DFT results

r2SCAN+rVV10 run on LaCuSb2 [P4/nmm, tetragonal] finished: electronic density of states near the Fermi level (within about 0.2 eV) = 0.292 states/eV per atom
r2SCAN meta-GGA run on CrB-type CaSi(100) surface, 9.0 Å film (remark: doubtful: it includes the strain energy of another functional's geometry) finished: surface energy γ = 1.12 J m-2
DFT-LDA run on CoPtGeSi(100) surface [P21, monoclinic], 8.9 Å film finished: computed electronic band gap = 0.00 eV
r2SCAN meta-GGA run on In2Au3Sb5 [R3m, rhombohedral] finished: computed electronic band gap = 0.00 eV
DFT-LDA run on L12 Ni3Fe [Pm-3m] finished: electronic density of states near the Fermi level (within about 0.2 eV) = 0.762 states/eV per atom, degree of spin polarisation around E_F = -59.60 %, maximum site-projected spin moment = 2.853 μ_B [measured: ordered moment = 2.97 μB (Cu3Au type, for Fe, ordered, neutron diffraction)]
rev-vdW-DF2 run on PdNb2S6 [C2/m, monoclinic], two-dimensional (2D) nanosheet, 2 layers finished: E_vac − E_F = 5.80 eV
DFT-LDA run on Ta [Im-3m], (111) surface, 5.7 Å film (remark: doubtful: it includes the strain energy of another functional's geometry) finished: surface energy γ = 3.02 J m-2 [measured: Ta (Im-3m): mean surface energy = 2.5 J/m² (solid-vapor, at the melting point)]
r2SCAN meta-GGA run on NiGa2S4, neutral Ni vacancy in a sheet, 28-atom cell finished: total magnetization of the cell = 4 μ_B, maximum site-projected spin moment = 1.105 μ_B